Simulation summary

| compound | symmetry | case | theory | remark | result |
|---|---|---|---|---|---|
| SiSn | P63mc | - | DFT (PBE) | - | ΔE (vs. R3m phase) -29.30 meV/atom |
| Ge1 N2 O1 Si1 | P2₁, #4 | - | LDA+U | doubtful | orientationally averaged effective hole mass (harmonic average) 1.869 m_e |
| TlGaSeTe | P-6m2 | -2.25% uniaxial strain along [1-100] | PBE+D3(BJ) | - | total energy per atom referenced to zero strain 1.645 meV/atom; axial stress under uniaxial loading (tensile positive) -0.602 GPa |
| Al3 La2 O9 Y1 | P3̄m1, #164 | uniaxial strain ε = +0.8% along [112̄0] | r2SCAN+D3(BJ)-ATM | - | calculated lowest direct bandgap 3.965 eV |